| Crystal | Space group | Functional | Magnetic moment at the Ta site [μ_B] |
|---|---|---|---|
| trigonal TaNaRbCl6 | P-31c | r2SCAN+rVV10 | 0.56 |